- In₄NSb₃ [Amm2]: HSE12+SOC calculated band gap 0.0 eV
- In2GeSTe2 [P3m1]: M06-SX calculated band gap 0.0 eV
- ZrTaSe₂Te₂ [P3m1]: r2SCAN+rVV10 calculated band gap 0.0 eV
- H₃BOF₄ [P1̄], at 4.5 GPa: DD-r2SCANH calculated band gap 14.9 eV
- TiIr₃ [Pm3̄m], on the lattice of TiNi3: HSE06 calculated band gap 0.0 eV
- Ag₂Al₂Se₂TeS [P1], at 6 GPa: HSE06 calculated band gap 2.4 eV
- SOCl₂ [P2₁/m], at 1 GPa: HSE03 calculated band gap 4.1 eV
- ScRhFeCd [I-4m2]: HSE06 (remark: doubtful: it relaxed to a cell whose proportions differ from the given one's by over 8%) calculated band gap 0.0 eV
- Na2YSbS4 [P2/m]: HSE06 calculated band gap 2.1 eV
- LiSrAs [P4/nmm], on the lattice of LiSrP: r2SCAN+SOC calculated band gap 0.9 eV
- Ba2SrPbTe4 [P2/m]: RS-DDH+SOC calculated band gap 2.2 eV
- stannite Cu₂CdGeSe₄: HSE06 calculated band gap 0.9 eV [experimental value: band gap 1.29 eV (stannite, 300 K, indirect)]
- Zr₅CN₄ [P6̄m2]: vdW-DF-cx calculated band gap 0.0 eV
- Zn₂FeH₆ [Fm3̄m]: B3LYP calculated band gap 4.4 eV
- LiIn₂AlCl₆ [Fm3̄m]: HSE03 calculated band gap 4.0 eV
- MgCdTeS [Pm], +1.8% shear strain between [001] and [010]: MGGAC calculated band gap 2.1 eV